Simulation summary

optB88-vdW//PBE0-D3(BJ) run on gas-phase reaction CoO → Co + O (remark: not checked against measurements) finished: ΔH_rxn at 298 K = 475.2 kJ mol⁻¹
ωB97M-V//ωB97X-D3(BJ) run on gas-phase reaction Hf(MeCp)2(CH3)2 + Si(NH2)4 → Hf(NHSi(NH2)3)(MeCp)2(CH3) + CH4, second reactant: a molecular model of an amino group; surface modeled: silicon nitride (remark: not checked against measurements) finished: Δ‡H at 298 K (singlet PES, referenced to separated reactants) = 63.2 kJ mol⁻¹
RPBE//rev-vdW-DF2 run on CH3O/RuAl(100) adlayer system with Al termination, slab cell with a surface area of 1.07 nm² (remark: not checked against measurements; the surface itself rearranges) finished: adlayer energy of formation normalized per adsorbate, 9.3 adsorbates per nm², reference gases CH4, H2O and H2 = 0.69 eV
r2SCAN+rVV10 run on wurtzite-type AlN with magnesium substituted on 8.33% and hafnium on 8.33% of the cation sites, film orientation (0001), -2% biaxial strain, Al40Mg4Hf4N48 simulation cell, one quasi-random structure finished: mass density ρ = 4.180 g/cm^3, effective polar phonon frequency perpendicular to the c axis = 670 cm-1, effective polar phonon frequency (∥ c) = 581 cm-1
rev-vdW-DF2//r2SCAN+rVV10 run on initially clean (0001) facet of α-phase Al2O3 with HF adsorbed to a surface density of 15.3 × 10¹⁴ molecules/cm², reaction HF(g) → HF(surface, split or whole), 1.37 nm² slab cell (remark: not checked against measurements; a rebuilt layer, which a real surface needn't reach) finished: average ΔE of reaction over the coverage range from zero to the present coverage = -1.48 eV, mean energy of reaction for raising the coverage from 10.2 per nm² to this value = -0.92 eV
r2SCAN run on wurtzite AlN with Sc on 25% of the cation sites, with the dopants filling whole columns along c, stress-free, Al36Sc12N48 cell, lowest unconstrained path found for polarization reversal in 48 formula units (remark: not checked against measurements) finished: barrier height for polarization switching = 74.1 meV per formula unit
HSE06 run on In-Sn-O in the amorphous phase, cation composition In:Sn = 1:1 (remark: a learned potential made the glass; not checked against measurements) finished: In contribution to the valence band maximum = 3 %, Sn contribution to the valence band maximum = 1 %, O contribution to the valence band maximum = 96 %
r2SCAN run on cubic elemental silicon (#227), [211] tensile deformation with full transverse and shear relaxation (remark: this method missed its lab check) finished: theoretical tensile strength, taken at the first true-stress peak = 22.1 GPa, theoretical strength as a fraction of the modulus of elasticity E = 0.127
optB86b-vdW on r2SCAN geometries run on cubic nickel monoaluminide (#221), Mo solute, rich conditions defined by equilibrium with the elemental solids or by vacancy formation energies falling to zero, other intermetallic or compound phases disregarded (remark: the same calculation in r2SCAN missed its lab check) finished: activation energy for Al-vacancy-mediated diffusion at equilibrium under Ni-rich conditions, referenced to the most stable site = 2.65 eV, equilibrium activation energy for diffusion by the Al vacancy mechanism, relative to its most stable site (Al-rich limit) = 4.92 eV
scalar-relativistic PBE0 run on an isolated pair of neutral C and Ti atoms, lowest electronic state found, relative to the separate atoms (remark: not checked against measurements) finished: pair potential V(r) at r = 0.35 Å = 842.5 eV, pair potential V(r) at r = 0.4 Å = 607.1 eV, pair potential V(r) at r = 0.45 Å = 451.6 eV, pair potential V(r) at r = 0.5 Å = 341.1 eV, pair potential V(r) at r = 0.6 Å = 192.6 eV, pair potential V(r) at r = 0.7 Å = 105.9 eV
r2SCAN run on In-Zn-O in the amorphous phase (In:Zn at. ratio 1:2), O atom (bonded to 3 In and 2 Zn; to 2 In and 2 Zn without the defect; 3.06 Å from the defect) at an O vacancy (charge 0; the missing O was bonded to 2 In and 3 Zn; nearest metals Zn at 2.0 Å, In at 2.0 Å, Zn at 2.1 Å, In at 2.2 Å and Zn at 2.5 Å) (remark: not checked against measurements; a learned potential made the glass; it may ionize in a larger cell; with the core hole its sign may differ) finished: initial-state oxygen 1s core-electron binding energy minus its mean value in the film without defects = -0.23 eV, O 1s binding energy shift in the initial-state approximation, relative to the same atom without the defect = -0.02 eV
r2SCAN+rVV10//rev-vdW-DF2 run on SiH2F2 on Mo(110) (remark: the same calculation in rev-vdW-DF2 missed its lab check on binding energies; some starts fell apart, so it may be short-lived) finished: G_ads (harmonic), 10 Pa, 200 °C = -1.22 eV, G_ads (harmonic), 10 Pa, 300 °C = -0.97 eV, G_ads (harmonic), 10 Pa, 400 °C = -0.72 eV
r2SCAN run on wurtzite Ga0.75Sc0.25N with Al on 16.7% of the cation sites, stress-free, one quasi-random Ga28Sc12Al8N48 cell, uniform polarization reversal through the layered hexagonal structure finished: half the switched polarization along c = 120.5 μC/cm²
HSEsol run on magnesium monoxide, complex formed by the Mg vacancy and a substitutional Li impurity at the Mg site, energetically preferred configuration in each charge state (remark: the supercell may bias an open shell's anisotropy; not checked against measurements) finished: minimum dE_f/dε over defect orientations for biaxial tensile strain in the (001) plane, charge state 0 = -94 meV/%, largest (most positive or least negative) strain derivative of the formation energy among defect orientations, (001) biaxial tension, q = 0 = 10 meV/%, lowest slope of formation energy vs. tensile strain among defect orientations, uniaxial stress along [110], charge 0 = -44 meV/%, highest slope of formation energy vs. tensile strain among defect orientations, uniaxial stress along [110], charge 0 = 48 meV/%
r2SCAN+rVV10 run on HfF4(100) slab, ligand transfer F* + B(CH3)3 → CH3* + BF(CH3)2, which hands CH3 to a top Hf atom (originally bonded to 6 F), 1.52 nm² slab cell (remark: not checked against measurements) finished: E_ads of the reactant prior to reaction (more negative = stronger binding) = -0.42 eV, ΔE_rxn (separated reactants → separated products) = 0.70 eV, energy of the adsorbed product state with respect to the separated reactants = -0.18 eV, desorption energy (E_des) of the gas-phase product = 0.88 eV
HSE06 run on V_O with added Cl near the a-SiO2/a-InGaZnO4 interface (model 2), 1.3 angstroms inside the InGaZnO4 (amorphous) from interface 2 (remark: one site in one model) finished: spin-only total magnetic moment of the supercell, charge state +1 = 0.00 μB, shortest interatomic distance from the Cl atom to a bonded neighbour, Zn, charge state +1 = 2.33 Å, IAO partial charge on Cl (charge state +1) = -0.27 e